First-principles data

| compound | system | theory | remark | energy of the transition state less that on the clean surface, both relative to the gas [eV] |
|---|---|---|---|---|
| O abstraction from N2O* forming N2* and O* on Ru(0001) functionalized with 2.5 acac per nm² | 1.59 nm² cell, acac: acetylacetonate | RPBE//rev-vdW-DF2 | the clean surface's value is doubtful; the clean surface's cell may differ in width | 0.11 |